Simulation summary

We ran HSE06 on CsPbBr3 in P63/mmc and found that its calculated E_g (direct) is 3.77 eV.
When SbSI in Pnma is calculated with HSE06+D3, the calculated E_g (direct) is 2.32 eV and the D_calc is 5.59 g/cm³. Experiment gives it a smallest direct gap of 1.88 eV (paraelectric, along c, 298 K, E parallel to c, absorption edge) and a density of 5.33 g/cm³ (308 K, X-ray).